Within r²SCAN, a substitutional S impurity at the P site (S_P) in CrP (chromium(III) phosphide) (P-6m2) (25% S doping) is found to have a density of electronic states g(E) within roughly 0.4 eV on either side of the Fermi level of 0.512 states/eV per atom. Within r2SCAN+SOC, a substitutional Pt impurity at the Ti site (Pt_Ti) in C54 titanium disilicide (sublattice concentration 1/12) is found to have a density of electronic states g(E) within roughly 0.4 eV on either side of the Fermi level of 0.324 states/eV per atom. Within PBEsol, a substitutional Zn impurity at the In site (Zn_In) in Pd2InO4 (C2/c) (sublattice concentration 1/4) is found to have a density of electronic states g(E) within roughly 0.4 eV on either side of the Fermi level of 0.421 states/eV per atom. Within PBEsol, Ta substituting for Y in ThSi2-type YSi2 (I41/amd) (5.56% Ta) is found to have a density of electronic states g(E) within roughly 0.4 eV on either side of the Fermi level of 0.439 states/eV per atom. Within r²SCAN, ScZrCu10 (Pmmm) is found to have a density of electronic states g(E) within roughly 0.4 eV on either side of the Fermi level of 0.619 states/eV per atom. Within N12, neutral He at an interstitial site (He_i) in Ni6CuGe (P-6m2) (periodic cell with 24 atoms) is found to have a density of electronic states g(E) within roughly 0.4 eV on either side of the Fermi level of 1.206 states/eV per atom, a near-EF spin polarization of -13.96 %, a net spin magnetisation per cell of 2.508 μB and a largest single-site spin moment (m_max) of 0.166 μB. Within HISS, a substitutional Pb impurity at the Ta site (Pb_Ta) in TaMo6 (R-3) (sublattice concentration 1/5) is found to have a density of electronic states g(E) within roughly 0.4 eV on either side of the Fermi level of 0.404 states/eV per atom. Within vdW-DF, Ag substituting for Pt in PtAu2Zn (I-4m2) (1 in 8) is found to have a density of electronic states g(E) within roughly 0.4 eV on either side of the Fermi level of 0.250 states/eV per atom. A substitutional Fe impurity at the Mn site (Fe_Mn) in YMn4Al8 (I4/mmm) (25% Fe doping) was studied in LAK, where its density of electronic states g(E) within roughly 0.4 eV on either side of the Fermi level equals 0.439 states/eV per atom, its near-EF spin polarization equals -32.00 %, its net spin magnetisation per cell equals 9.974 μB and its largest single-site spin moment (m_max) equals 3.142 μB. A neutral Mo vacancy (V_Mo) in TiMoS2Se2 (P3m1) (periodic cell with 24 atoms) was studied in r²SCAN (remark: doubtful: the cell, or its vacuum, may be too small for this result), where its density of electronic states g(E) within roughly 0.4 eV on either side of the Fermi level equals 0.429 states/eV per atom. Within vdW-DF-C09, La4Pd2Sn5 (C2/m) is found to have a density of electronic states g(E) within roughly 0.4 eV on either side of the Fermi level of 0.535 states/eV per atom. A substitutional In impurity at the Ga site (In_Ga) in LaPdGa (P-6m2) (sublattice concentration 1/12) was studied in r2SCAN+SOC, where its density of electronic states g(E) within roughly 0.4 eV on either side of the Fermi level equals 0.709 states/eV per atom. Within SOGGA, a substitutional Sn impurity at the In site (Sn_In) in Sr2MgIn2 (P4/mbm) (sublattice concentration 1/12) is found to have a density of electronic states g(E) within roughly 0.4 eV on either side of the Fermi level of 0.827 states/eV per atom. HfTa4VC4 (P2/m) was studied in HSE06, where its density of electronic states g(E) within roughly 0.4 eV on either side of the Fermi level equals 0.261 states/eV per atom. Within SOGGA, Ti2TaSi6 (C222) is found to have a density of electronic states g(E) within roughly 0.4 eV on either side of the Fermi level of 0.318 states/eV per atom. Within r²SCAN, Pt substituting for Zr (3-fold site) in hexagonal ZrO (P-62m) (16.7% Pt) is found to have a density of electronic states g(E) within roughly 0.4 eV on either side of the Fermi level of 0.336 states/eV per atom.